Calculated properties

AgLa₂Si₂ (space group P4/mbm) | r2SCAN meta-GGA | volume per atom: 24.6 Å³/atom
Cs₂LaSe₄Y (space group P3̄m1) | r2SCAN+rVV10 | volume per atom: 33.8 Å³/atom
ScZr2Ir2 (space group Cmcm) | r2SCAN meta-GGA | volume per atom: 18.3 Å³/atom
FeO₈PuSc₂ (space group Cmmm) | r2SCAN+U | volume per atom: 12.1 Å³/atom
Cs₂F₁₂YZn₃ (space group R3̄m) | r2SCAN meta-GGA | volume per atom: 16.5 Å³/atom
IrMg₂Zr (space group F4̄3m) | r2SCAN meta-GGA | volume per atom: 17.8 Å³/atom
AuCl₄Cu (space group C2/c) | r2SCAN+rVV10 | volume per atom: 25.1 Å³/atom
MnNb₆Ru₅ (space group Immm) | r2SCAN meta-GGA | volume per atom: 15.6 Å³/atom
CuF₆Hf (space group I4/mmm) | r2SCAN+U | volume per atom: 16.1 Å³/atom
Al₈GeRh₂ (space group C2/m) | r2SCAN meta-GGA | volume per atom: 15.5 Å³/atom
Ge₂Pd₂Pt (space group Cmc2₁) | r2SCAN meta-GGA | volume per atom: 16.0 Å³/atom
Ga₄IrMg (space group Pmma) | r2SCAN meta-GGA | volume per atom: 17.1 Å³/atom
Co₂Nd₅O₁₂ (space group P1) | r2SCAN+U | volume per atom: 13.9 Å³/atom
BaInRhSr₂ (space group P4/mmm) | r2SCAN meta-GGA | volume per atom: 35.9 Å³/atom
B₂BaBe₂F₂MgO₆ (space group P3̄c1) | r2SCAN meta-GGA | volume per atom: 10.0 Å³/atom
Cl₆K₂NaSb (space group P2₁/c) | r2SCAN+rVV10 | volume per atom: 27.5 Å³/atom